First-principles data

LiCuTi4S8 (F-43m) / HSEsol / theoretical band-gap energy 0.00 eV
Cd2ZnS3 (P3m1) / PBE / theoretical band-gap energy 1.16 eV